| formula | symmetry | system | functional | remark | result |
|---|---|---|---|---|---|
| LaF3(0001) | - | ligand transfer F* + AlCl(CH3)2 → Cl* + AlF(CH3)2, which hands Cl to a top La atom (originally bonded to 9 F; already with 1 Cl in place of as many F), 1.33 nm² cell | ωB97M-V//r²SCAN+rVV10 | not checked against measurements; other bonds change too; the ligand ends on another atom | reaction energy from the separated reactants to the separated products -0.41 eV |
| an adlayer of NH2 on Al/Cu-terminated η2-CuAl(001) (axes b < c < a) | - | 1.23 nm² cell | r²SCAN+rVV10//rev-vdW-DF2 | not checked against measurements; the surface itself rearranges; at best metastable in rev-vdW-DF2; may be far too high, as forms that rebuild the surface were set aside | mean formation energy per adsorbate at 9.7 per nm², against NH₃(g) and H₂(g) -0.78 eV |
| bare Pd(111) | - | C atom (bonded to 2 O and C) of intact adsorbed acetic acid, coverage 0.95 per nm² | RPBE ΔSCF on r²SCAN+rVV10 geometries | - | C 1s core-level binding energy (CLBE, Fermi-level reference, aligned to one measured peak) 287.51 eV |
| Al,W-codoped polar orthorhombic HfO₂ (Pca2₁) with 6.25% Al and 3.12% W on the cation sites | - | fully relaxed, single Hf₂₉Al₂WO₆₄ SQS | r²SCAN+rVV10 | - | crystal volume per cation-sublattice site 32.78 Å3; ⟨δ_polar⟩ of the anions from fluorite sites 0.255 angstrom |
| single Pt adatom on the Mo(100) surface | - | - | PBEsol | the same calculation in r2SCAN+rVV10 missed its lab check on metal adatoms | E_b of the adatom relative to the free atom (negative = bound) -7.340 eV |
| NH₃-facilitated reaction of water with SiH(OH)₂-SiH₃ (a silicon cluster model) that breaks the Si–Si bond in aqueous solution | - | associative pathway, 3 additional explicit waters, etchant concentration 1 mol/L | ωB97M-V/SMD//B3LYP-D4 | this method missed its lab check | Δ‡G at 25 °C (greatest increase from the reactants or any preceding local minimum) 54.1 kJ mol⁻¹; log10 of the per-bond transition state theory rate in s⁻¹ at 25 °C in 1 M etchant 3.3; log10 k_Eyring (second order, per bond, k in L mol⁻¹ s⁻¹, dilute limit, 25 °C) 3.3 |
| AlH(CH₃)₂ adsorbed on the Al-terminated Al₃Ti(110) surface precovered with 17.1 Al atoms/nm² | - | A = 1.4 nm² | rev-vdW-DF2 | - | total net Bader charge summed over the adsorbate atoms -0.23 e; change in work function due to adsorption 0.04 eV; highest-frequency harmonic mode of the adsorbate 3001 cm⁻¹ |
| single Sb_Al defect 5.7 Å beneath the Al-terminated NiAl(100) surface | - | - | rev-vdW-DF2 | this method missed its lab check on pure metals; the clean slab may be magnetic | substitution energy of Sb for Al (Sb referenced to gas-phase SbH₃ minus 3/2 H₂, Al to solid Al) 0.73 eV |
| P substituting for Si at the coincidence interface of C54 TiSi2(001) with bcc Ta(110) | - | one solute atom per 1.18 nm², matched at 6:15 surface cells, rotated by 10.7°, Ta strained by 1.6% and 0.2%, with a the shortest axis and c the longest | PBEsol | not checked against measurements; an idealized interface, with no sites tried inside the Ta | solute segregation energy to the energetically preferred site from a substitutional site in bulk TiSi₂ (negative if bound) -0.14 eV |
| manganese incorporated on the aluminum sublattice at the Σ5 (210) symmetric tilt grain boundary about [001] in CsCl-type RuAl | - | GB solute coverage = 0.84 atoms nm⁻² | r2SCAN | - | minimum Mn-Ru distance 2.57 angstrom; minimum Mn-Al distance 2.74 angstrom; GB expansion along the plane normal, referenced to the clean GB 0.01 angstrom; manganese solute magnetic moment 3.36 μ_B |
| amorphous In-Ga-Zn oxide (In:Ga:Zn = 1:4:1) | - | Ga atom (bonded to 4 O at 1.81 to 1.89 Å), defect-free, quenched sample 7 | r²SCAN with semicore states | such values missed their lab check; a learned potential made the glass | C_Q(⁷¹Ga) 12.8 MHz |
| amorphous In-Zn mixed oxide with a molar In-to-Zn ratio of 1:3 | - | In atom (bonded to 5 O; 3.53 Å from the defect) at interstitial H (charge -1; as H on metal; nearest metals Zn at 1.6 Å, Zn at 1.7 Å, Zn at 2.7 Å, In at 2.9 Å and Zn at 3.2 Å) | LAK on r²SCAN geometries | such values missed their lab check, which had only other elements; a learned potential made the glass; usually not the lowest form at this charge; includes a lasting rearrangement of the glass | QCC C_Q for In-115 -115 MHz |
| near-interface C interstitial in nitrided SiO₂/4H-SiC on the polar faces | - | 1.8 Å into the amorphous SiO2 from interface 1, the Si face, (0001), of 4H-SiC against nitrided SiO2, bonded to 1 C + 1 H at charge +2, bonded to 1 C + 2 Si at charge -2 | HSE06 | one site in one model; its rebonding leaves an atom further out short of a bond; the defect moves or rebonds away from this site | net spin magnetic moment in charge state +2 0.00 μ_B; minimum bond length at the C atom (C–H bond), charge state +2 1.065 angstrom; q_IAO(C), charge state +2 -0.12 e |
| (110) surface of silicon with one F atop every top-layer Si atom | - | etch step (*Si)SiF3 + Cl(g) → *Si• + SiClF3(g) (Cl• breaking the last Si-Si back bond; once the site has reacted with 2 F2), cell area 1.25 nm² | transition-state theory on RPBE//r²SCAN+rVV10 | r2SCAN+rVV10 missed its lab check on barriers; a barrierless path may exist; semilocal DFT tends to lower or remove radicals' barriers; without the halogen atom's spin-orbit coupling | log10(rate/s⁻¹) per free site, from the gas at 1 Torr and 25 °C -0.9; log10(rate/s⁻¹) per free site, from the gas at 1 Torr and 250 °C 1.4; log10(rate/s⁻¹) per free site, from the gas at 1 Torr and 600 °C 2.7 |
| reaction HCN* → CH* + N* on Si-terminated NbSi₂(10-12) precovered with 2.0 N per nm² | - | A = 1.53 nm² | RPBE//rev-vdW-DF2 | the surface itself rearranges; the search may have missed a lower arrangement of the layer; any barrier to entering the layer is left out | E_a,app (from the gas-phase reactant) -0.23 eV |
| GaAs | - | substitutional N impurity at the As site next to a substitutional Cu impurity at the Ga site, charge -2, atom: Ga with 1 N at 1.99 Å and 3 As at 2.52 Å, 2.0 Å from the defect | HSE06 ΔSCF on r²SCAN geometries | such values missed their lab check, which had only other elements; one k-point can split like atoms by about 0.3 eV | Ga 2p binding energy shift with respect to the pristine bulk -0.30 eV |
| 2H-MoSe₂ (space group P63/mmc) with F replacing 1% of the Se atoms (3.2×10²⁰ cm⁻³) | - | bulk layered crystal, periodic neutral dopants, undoped r2SCAN+rVV10 lattice, site symmetry m, no SOC | LAK on r²SCAN+rVV10 geometries | not checked against measurements; another form is close in energy, and other methods may prefer it | Ω_cell × rms electron–dopant matrix element M_kk′ for k and k′ 0.76 Å⁻¹ apart at 0.00 eV from the band edge 26 eV Å³ |
| C at the Σ5 (310)[001] symmetric tilt grain boundary in bcc W | - | interstitial, 6.3 solute atoms per nm² | PBEsol + spin-orbit coupling + Landauer transport | the same calculation in r2SCAN missed its lab check on pure metals' clean boundaries; the solute changed the boundary's structure; may not be converged | RA_doped − RA_clean 1.21 fΩ m²; resistance-area product 2.45 fΩ m²; average probability of electron reflection 66.4 %; Landauer G/A 0.2707 ×10¹⁵ S/m² |
| amorphous In-Ga-Zn oxide (In:Ga:Zn = 3:2:1) | - | O atom (bonded to 1 In, 1 Ga and 1 Zn; to 1 In, 1 Ga and 2 Zn without the defect; 2.80 Å from the defect) at an O vacancy (charge 0; the missing O was bonded to 1 In, 2 Ga and 1 Zn; nearest metals In at 1.6 Å, Ga at 1.6 Å, Ga at 2.7 Å, Zn at 3.1 Å and Ga at 3.2 Å) | LAK on r²SCAN geometries | such values missed their lab check; a learned potential made the glass; the structure isn't a minimum in HSE06 | oxygen-17 quadrupolar coupling C_Q 4.68 MHz |
| Nb₂N | P-31m | Zr diffusion via vacancies, substitutional on the Nb site, paired with V_Nb | r2SCAN | not checked against measurements; activation energies built on it missed their lab check | activation energy for migration within the (001) plane 3.11 eV; upper bound on the migration barrier for three-dimensional diffusion 3.72 eV; highest transition-state energy among the impurity hops, referenced to the ground-state impurity–vacancy complex 2.77 eV |
| wurtzite ZnO with Na on 16.7% of the cation sites and In on 16.7% of the cation sites | - | stress-free, one quasi-random Zn32Na8In8O48 cell, lowest unconstrained path found for polarization reversal in 48 formula units | r²SCAN+rVV10 | not checked against measurements | ferroelectric switching energy barrier 19.2 meV per formula unit |
| restructured clean m-ZrO₂(001) after adsorption of 5.6 HF molecules per nm² | - | reaction HF(g) → HF(surface, split or whole), cell area 1.07 nm² | r²SCAN+rVV10 | not checked against measurements; a rebuilt layer, which a real surface needn't reach | mean energy change of the reaction on going from zero to this coverage -2.16 eV; incremental reaction energy, averaged from 2.8 per nm² up to this coverage -1.86 eV |
| H* on Al-terminated Al₃Ta(110) with I preadsorbed at a coverage of 6.5 nm⁻² | - | A = 1.4 nm² | optB88-vdW//rev-vdW-DF2 | the same calculation in rev-vdW-DF2 missed its lab check on clean surfaces; the surface itself rearranges; the layer rearranges into a lower form than its reference | formation energy referenced to gas-phase H₂ -0.12 eV; coverage-induced change in adsorption energy from the clean surface (positive if weaker) -0.17 eV |
| clean (2×2)-reconstructed AlN(000-1) with aluminum adatoms | - | reaction HCl(g) → Cl* + H* (dissociative adsorption; Cl goes to the Al adatom and H to the N rest atom) at an adatom and the nearest rest atom (bare Al and bare N), surface supercell of 1.00 nm² | r²SCAN+rVV10 | - | zero-point vibrational energy (ZPVE) correction to the reaction energy of the product relative to the separated reactants 0.16 eV |
| alpha-Al₂O₃ | - | substitutional Mg impurity at the Al site next to a substitutional Mg impurity at the Al site, global-minimum configuration found for each charge state | DD-r²SCAN | the supercell may bias an open shell's anisotropy; not checked against measurements | lowest principal elastic dipole moment at charge -1 and E_F = E_v (positive sign: defect expands the lattice) 9.8 eV; intermediate principal double-force moment of the defect (elastic dipole, positive = expansive), charge -1, Fermi level at the top of the valence band 19.1 eV; highest elastic dipole principal value for the defect with charge -1, Fermi level at the top of the valence band (expansion positive) 22.0 eV |
| amorphous InGaZnO₄ capped with amorphous SiO₂ (model no. 2) | - | O atom (bonded to 1 Si at 1.64 Å, 1 In at 2.11 Å and 1 Zn at 2.18 Å; 2.9 Å from the defect's centre; 0.4 Å into the amorphous InGaZnO4 from the interface) at N on O's site with added H (charge 0; 0.6 Å into the amorphous InGaZnO4 from the interface) in a stack | PBEsol ΔSCF on HSE06 geometries | atoms' shifts narrowly missed their lab check; one small model of the interface | O 1s binding energy shift relative to the average inside the defect-free amorphous InGaZnO₄ 0.61 eV; O 1s initial-state shift with respect to the average binding energy in the interior of the amorphous InGaZnO₄ without the defect -0.06 eV; total minus initial-state O 1s BE shift, both measured from the mean line inside the amorphous InGaZnO₄ with the defect absent 0.67 eV |
| wurtzite GaN | P63mc | Mn on Ga's site next to interstitial H, net spin 4 μB at charge +1 and 5 μB at charge 0 | HISS | such values missed their lab check | vertical emission energy for radiative electron capture at charge state +1 2.05 eV; vertical photoionization energy for electron emission from charge state 0 3.65 eV; vertical emission energy for radiative capture of a hole by the defect in charge state 0 0.41 eV; Franck-Condon photoionization energy for hole release from charge +1 2.01 eV |
| Si on Hf's site in a stack of monoclinic HfO₂(001) between TaC(001) electrodes | - | 3.2 Å from the electrode's outer plane at interface 1, in the monoclinic HfO2, at a site bonded to 1 C + 5 O, 7.5×10¹³ per cm² | HSE06 | one site in one model; the defect moves or rebonds away from this site; includes another atom's leaving its site; includes a wider rearrangement of the stack; a hybrid's energy for a metal is a doubtful reference; not checked against measurements | energy of formation with respect to silicon and hexagonal close-packed hafnium, evaluated at the electrode Fermi level 2.21 eV |
| antiparallel bilayer PtS₂ sliding from AbC AcB to AbC BaC stacking | - | anion sites in capitals, lowest plane first, at a biaxial strain of +4% | rev-vdW-DF2 | not checked against measurements | τ_max for interlayer sliding 587 MPa |
| wurtzite AlN alloyed with Mg and Hf at 8.33% and 8.33% of the cation sites, respectively | - | (0001) film, +3% biaxial strain, Al₄₀Mg₄Hf₄N₄₈ SQS cell, homogeneous polarization switching via the h-BN-like structure | r2SCAN | not checked against measurements | ferroelectric switching energy barrier 141.6 meV per formula unit; relative energy of the reversed state (initial state = 0, dopants not redistributed) 0.5 meV per formula unit; half the switched polarization along c 107.7 μC cm⁻² |
| earliest intermediate in H₃O⁺-mediated aqueous hydrolysis of the Si-N linkage of the silicon nitride cluster model Si(NH₂)₃-NH₂ | - | 4 further explicit waters, etchant at 1 mol/L, associative path; at this point: adduct | B3LYP-D4/C-PCM | a structure keeps a stray imaginary mode | length of the Si–N bond to the leaving group 1.717 angstrom; d(Si–O) of the new bond 1.890 angstrom; angle subtended at the central atom by the added group and the leaving group 90 ° |
| gas-phase dissociative ionization e⁻ + MoOCl(NEtMe) → MoOCl + NEtMe⁺ (rearranged) + 2 e⁻ | - | - | CCSD(T)//ωB97X-D3(BJ) | not checked against measurements; some of this molecule's thresholds have a large triples correction; a ground state's spin is unsure | thermodynamic threshold energy at 0 K 8.66 eV |